First-principles data

Task: estimate the DFT (PBEsol) result for the (100) surface of GeSc2Te4 (I-4m2) (5.8 Å film).
Answer: E<sub>surf</sub> 0.27 J m⁻²

Task: estimate the HSE06 hybrid DFT result for the VNbSi (001) surface (Pnma) (t<sub>film</sub> = 11.8 Å) (remark: doubtful: it includes the strain energy of another functional's geometry).
Answer: E<sub>surf</sub> 3.09 J m⁻²